ZnBiI [Cmcm] by r2SCAN+D3(BJ) -> cell volume per atom 36 Å^3/atom
rhombohedral Zr2Mo3Al [#166] by DFT-PBEsol -> cell volume per atom 17 Å^3/atom